Calculated properties

formula, space group, theory, formation energy [eV/atom]
Pt6TiSb, R-3m, DFT-r2SCAN, -0.52